DFT results

According to PBEsol, VPt8 in I4/mmm (compare: elements) has a volume calculated with the PBEsol functional of 14.72 Å³/atom, an E_form at the PBEsol level of -0.285 eV/atom and a largest atomic magnetic moment calculated with the PBEsol functional of 0.00 μ_B. According to PBEsol, tetragonal Al2CS in I-42d, tetragonal (compare: mixture) has a volume calculated with the PBEsol functional of 15.18 Å³/atom and an E_form at the PBEsol level of -0.561 eV/atom.